Task: estimate the DFT (r2SCAN) result for Nd2Be2SiO7 in P-421m.
Answer: electron effective mass 0.86 electron masses

Task: estimate the r2SCAN+rVV10 result for NbOICl2 in No. 5.
Answer: electron effective mass 6.10 electron masses

Task: estimate the DFT (r2SCAN) result for scandium oxyorthosilicate in No. 141.
Answer: electron effective mass 0.83 electron masses

Q: What does DFT (r2SCAN) give for InCrO4F in No. 12?
A: The electron effective mass is 3.70 electron masses.

Task: estimate the DFT (r2SCAN) result for Th2AmO6 in No. 164.
Answer: electron effective mass 17.00 electron masses

Q: What does r2SCAN+rVV10 give for Bi2Sn6Se9 in No. 63?
A: The electron effective mass is 0.17 electron masses.

Q: What does r2SCAN+rVV10 give for KGdCdTe3 in No. 63?
A: The electron effective mass is 37.00 electron masses.

Q: What does r2SCAN+rVV10 give for Hg3BeSe4 in No. 121?
A: The electron effective mass is 0.05 electron masses.